DFT results

## MgHg2CdS4 [I-42m, No. 121], temperature: 300
hybrid DFT (HSE06) results
lattice thermal conductivity in its best direction at 300 K by the Boltzmann equation in HSE06: 2.08 W/(m K)
mean lattice thermal conductivity with one isotope of each element at 300 K by the Boltzmann equation in HSE06: 1.89 W/(m K)
share of the heat-carrying phonons' scattering that is by four-phonon collisions at 300 K by the Boltzmann equation in HSE06: 31.8 %
free path beyond which half of the heat is carried at 300 K by the Boltzmann equation in HSE06: 37.3 nm
lattice thermal conductivity along a at 300 K by the Boltzmann equation in HSE06: 2.08 W/(m K)
lattice thermal conductivity along b at 300 K by the Boltzmann equation in HSE06: 2.08 W/(m K)

## NaLaScSbO6 [P21, No. 4]
hybrid DFT (HSE06) results
computed least direct gap: 5.95 eV
computed band gap with spin-orbit coupling: 5.92 eV
density: 5.59 g/cm³
energy above competing phases: -9 meV/atom

## (10-1)-oriented Ti2CuSi2 surface [C2/m, No. 12]
DFT (r2SCAN) results
work function: 3.89 eV

## Mn2Fe3In3 [Immm]
DFT (r2SCAN) results
net magnetic moment: 0.00 μB per atom

## CsCu3TiSe4 [P21/m, No. 11]
r2SCAN+rVV10 results
net magnetic moment: 0.00 μB per atom

## Mg6GaGe2 [Immm, No. 71], wavelength: 1240, thickness: 10
r2SCAN+rVV10 results
least plasma energy over polarisations: 3.12 eV
ratio of the second-greatest to the greatest of the three principal plasma energies: 0.89
width of the clear window above the lowest plasmon: 0.00 eV
reflectance at 1240 nm: 52 %
plasmonic quality −ε1/ε2 at 1240 nm: 0.69
lightness L*: 72

## Ba3AsP2 [P-62m, No. 189]
hybrid DFT (HSE06) results
volume: 34.3 Å³ per atom

## RaGe7N10 [Pc, No. 7]
DFT (r2SCAN) results
electronic permittivity by r2SCAN: 4.75

## Ta2AsS10 [P21212]
HSE06 with spin-orbit coupling where it matters, averaged at 300 K results
mean hole mass in HSE06: 3.07 mₑ

## (211)-oriented A15 V3As surface [Pm-3n, No. 223]
DFT (r2SCAN) results
surface energy: 2.34 J/m²

## (0001)-oriented Ga2BP3O12 surface [P63/m, No. 176]
DFT (r2SCAN) results
ionization potential: 6.99 eV

## Mg5Ga6 [Cmmm]
r2SCAN, for the best-conducting or the mean polarisation results
remark: above a zero of ε1 at 2.53 eV that is too damped to count
energy of the lowest plasmon for the best-conducting or the mean polarisation: 13.23 eV